First-principles data

r2SCAN meta-GGA gives Sb_Cu at the fcc Cu Σ9 (221)[1-10] symmetric tilt grain boundary (80-site bicrystal (narrowest width 5.1 Å, GBs 12 Å apart) with one Sb per 0.39 nm² of GB, stretched normal to the GB plane at 0 K with the lateral cell vectors frozen) a σ̄_lat at peak normal stress, tension positive of 8.0 GPa and a boundary shear stress at the highest normal stress of 0.0 GPa.